At the r2SCAN level, a nearest-neighbor Ge(Si)–Va(Si) pair in beta-SiC (in the energetically most favorable arrangement on its migration route) (remark: a rival form or path lies close; not checked against measurements) shows a relaxation volume in charge state -1 with the Fermi level at the valence band maximum of 5.5 Å3 and a relaxation volume in charge state -1 with the Fermi level at the conduction band minimum of 5.9 Å3.
According to HSE06, a nearest-neighbor Fe(Ga)–Li(Ga) pair in wurtzite GaN (P6_3mc) (lowest-energy structure taken separately for each charge) (remark: not checked against measurements) has a relaxation volume in charge state -2 with the Fermi level at the valence band maximum of 2.6 Å3, a relaxation volume in charge state -2 with the Fermi level at the conduction band minimum of -9.6 Å3, a sensitivity of the defect formation energy to biaxial tensile strain in the (001) plane, charge state -2, electron chemical potential at the VBM of -24 meV/%, a dE_f/dε for uniaxial stress ∥ [100] (ε > 0 in tension, q = -2, EF = E_VBM, min. over orientations) of -12 meV/% and a maximum strain derivative of the defect formation energy over orientations, uniaxial tension along [100], charge state -2, Fermi level at the VBM of -6 meV/%.
According to HSEsol, a nearest-neighbor F(O)–Sc(Zr) pair in monoclinic ZrO2 (lowest-energy structure taken separately for each charge) (remark: not checked against measurements) has a relaxation volume ΔV_rel of the 0 charge state of -0.1 Å3, a slope of the defect formation energy versus biaxial strain in the (001) plane (tensile positive) for charge state 0 of 18 meV/% and a strain derivative of the defect formation energy under uniaxial tension along [100], charge state 0 of -8 meV/%.
At the DD-r²SCAN level, a nearest-neighbor La(Hf)–N(O) pair in hafnon (HfSiO4) (lowest-energy structure taken separately for each charge) (remark: the pair may not be bound; not checked against measurements) shows a relaxation volume in charge state -1 with the Fermi level at the valence band maximum of 20.1 Å3 and a relaxation volume in charge state -1 with the Fermi level at the conduction band minimum of 16.2 Å3.